DFT results

## Ta-Ti compound Ta₄Ti₅ [#139]
DFT (LDA) results
remark: doubtful: it includes the strain energy of another functional's geometry
energy of formation: 0.10 eV/atom

## Sb₂Sc₃Se [#71]
DFT (r2SCAN) results
lattice constant a: 4.049 Å
lattice constant b: 5.773 Å
lattice constant c: 12.21 Å
density: 5.324 g/cm³
mean distance to the nearest neighbour: 2.848 Å